Calculated properties

Q: What does optPBE-vdW give for Ni3Ir3Mo4 (space group P3m1) (remark: doubtful: it includes the strain energy of another functional's geometry)?
A: The formation energy is 0.08 eV/atom.

Q: What does MACE-MPA-0 (machine-learned potential) give for Al2Cd2O5 (space group R3m)?
A: The formation energy is -2.07 eV/atom.

Q: What does HSE06 give for Sn2CuAu7Ag (space group Cm) ([100] axis strained uniaxially by -1.5%)?
A: The calculated band gap is 0.00 eV.

Q: What does TM give for In2Ag2MgSr (space group P-3m1)?
A: The calculated band gap is 0.00 eV.

Task: estimate the DD-RSH-CAM result for LuLa3Mg2O8 (space group Amm2).
Answer: calculated smallest direct gap 5.244 eV

Task: estimate the DD-PBE0 result for C4H8N10S8 (space group P-1).
Answer: calculated band gap 2.23 eV

Task: estimate the HSE06 result for AlNiWTa (space group F-43m).
Answer: density of states within about 0.2 eV of the Fermi level 0.233 states/eV per atom and mean Fermi velocity 2.330 10⁵ m/s

Task: estimate the PBEsol result for Zr3PbBa2O9 (space group C2) (+3.6% (100) biaxial strain, out-of-plane dimension fixed).
Answer: energy relative to the unstrained cell 34.61 meV/atom and mean in-plane stress, positive in tension 9.780 GPa

Q: What does rev-vdW-DF2 give for MoNbTi2S8 (space group Pmm2)?
A: The volume is 18.7 Å³/atom.

Q: What does r2SCAN give for LiBa2O2F (space group R-3m)?
A: The hole mass (harmonic mean over directions) is 2.294 m_e.

Q: What does MACE-MPA-0 (machine-learned potential) give for Bi2FeNb6 (space group P-62m) (-4.5% (11-20) biaxial strain, out-of-plane dimension fixed)?
A: The energy relative to the unstrained cell is 105.7 meV/atom and the mean in-plane stress, positive in tension is -22.61 GPa.

Task: estimate the r2SCAN+rVV10 result for C6H4BCl3N2Se (space group C2/m) (at 3 GPa).
Answer: calculated smallest direct gap 1.469 eV